1. a-InGaZnO4 (cooling rate 3 K/ps), O atom (bonded to 3 In and 1 Ga; 3.15 Å from the defect) at an O vacancy (charge +2; the missing O was bonded to 1 In, 1 Ga and 1 Zn; nearest metals Ga at 2.2 Å, In at 2.3 Å, Zn at 2.3 Å, Zn at 2.7 Å and Zn at 3.2 Å): LAK on r2SCAN geometries (remark: such values missed their lab check; a learned potential made the glass) nuclear quadrupole coupling constant C_Q of ¹⁷O -1.96 MHz
2. amorphous oxide with a metal composition of In:Ga:Zn = 3:1:1, O atom (neighbours Ga at 1.91 Å (which has 4 O), In at 2.16 Å (5 O), In at 2.18 Å (6 O), In at 2.33 Å (6 O); 2.5 Å from the defect) at an O vacancy (charge 0; the missing O was bonded to 3 In and 1 Ga; nearest metals In at 2.1 Å, In at 2.1 Å, Ga at 2.2 Å, In at 2.4 Å and In at 2.6 Å): LAK on r2SCAN geometries (remark: such values missed their lab check; a learned potential made the glass; it may ionize in a larger cell) nuclear quadrupole coupling constant C_Q of ¹⁷O 2.18 MHz, electric field gradient asymmetry parameter 0.38
3. amorphous oxide with a metal composition of In:Ga:Zn = 1:4:1, O atom (bonded to 2 Ga and 1 Zn at 1.82 to 1.94 Å), defect-free, quenched sample 1: HSE06 on r2SCAN geometries (remark: such values missed their lab check; a learned potential made the glass) nuclear quadrupole coupling constant C_Q of ¹⁷O 5.82 MHz
4. amorphous oxide with a metal composition of In:Ga:Zn = 4:1:1, O atom (neighbours In at 2.09 Å (which has 5 O), In at 2.18 Å (5 O), In at 2.27 Å (5 O), In at 2.41 Å (5 O); 2.61 Å from the defect) at an O vacancy (charge 0; the missing O was bonded to 2 In and 1 Ga; nearest metals In at 1.6 Å, In at 1.8 Å, Ga at 2.8 Å, In at 3.2 Å and In at 3.9 Å): r2SCAN (remark: such values missed their lab check; a learned potential made the glass; includes a lasting rearrangement of the glass) nuclear quadrupole coupling constant C_Q of ¹⁷O 2.51 MHz, electric field gradient asymmetry parameter 0.84
5. amorphous ternary oxide containing indium and zinc in a mole ratio of 5 to 1, O atom (bonded to 3 In and 1 Zn; 2.81 Å from the defect) (the higher in coupling of 2 such) at an O vacancy holding one H (charge +1; as H on metal; the missing O was bonded to 4 In; nearest metals In at 2.2 Å, In at 2.3 Å, In at 2.5 Å, In at 2.7 Å and Zn at 2.9 Å): HSE06 on r2SCAN geometries (remark: such values missed their lab check; a learned potential made the glass; the sign means little, as η is near 1) nuclear quadrupole coupling constant C_Q of ¹⁷O -1.48 MHz
6. amorphous oxide with a metal composition of In:Ga:Zn = 4:2:3, O atom (bonded to 1 Ga and 2 Zn; 3.83 Å from the defect) at interstitial H (charge +1; as a hydroxyl; nearest metals In at 2.6 Å, In at 2.7 Å, Zn at 2.9 Å, In at 3.2 Å and In at 3.3 Å): HSE06 on r2SCAN geometries (remark: such values missed their lab check; a learned potential made the glass; the sign means little, as η is near 1) nuclear quadrupole coupling constant C_Q of ¹⁷O 3.28 MHz
7. amorphous ternary oxide containing indium and gallium in a mole ratio of 1 to 5, O atom (bonded to 2 In and 1 Ga; 3.06 Å from the defect) at interstitial H (charge -1; as a hydroxyl; nearest metals Ga at 2.5 Å, In at 2.5 Å, Ga at 2.5 Å, Ga at 2.8 Å and In at 2.9 Å): LAK on r2SCAN geometries (remark: such values missed their lab check; a learned potential made the glass; metals trap two of the electrons, and in HSE06 such forms are almost never as stable as charge +1) nuclear quadrupole coupling constant C_Q of ¹⁷O 5.44 MHz
8. amorphous oxide with a metal composition of In:Ga:Zn = 3:1:2, O atom (bonded to 2 In and 1 Zn; to 3 In and 1 Zn without the defect; 3.35 Å from the defect) at interstitial H (charge -1; as a hydroxyl; nearest metals Zn at 2.3 Å, Zn at 2.5 Å, In at 2.6 Å, In at 2.6 Å and In at 2.9 Å): HSE06 on r2SCAN geometries (remark: such values missed their lab check; a learned potential made the glass; it may ionize in a larger cell; metals trap two of the electrons, and in HSE06 such forms are almost never as stable as charge +1) nuclear quadrupole coupling constant C_Q of ¹⁷O 4.31 MHz
9. amorphous oxide with a metal composition of In:Ga:Zn = 5:1:3, O atom (bonded to 2 In and 1 Ga; 2.91 Å from the defect) at an O vacancy holding two H (charge 0; as two H on metals; the missing O was bonded to 3 In and 1 Zn; nearest metals In at 1.9 Å, In at 2.5 Å, In at 2.5 Å, Zn at 2.6 Å and In at 3.6 Å): LAK on r2SCAN geometries (remark: such values missed their lab check; a learned potential made the glass) nuclear quadrupole coupling constant C_Q of ¹⁷O 4.89 MHz
10. amorphous ternary oxide containing indium and zinc in a mole ratio of 1 to 1, O atom (bonded to 2 In and 2 Zn at 1.94 to 2.25 Å), defect-free, quenched sample 2: HSE06 on r2SCAN geometries (remark: such values missed their lab check; a learned potential made the glass) nuclear quadrupole coupling constant C_Q of ¹⁷O 1.31 MHz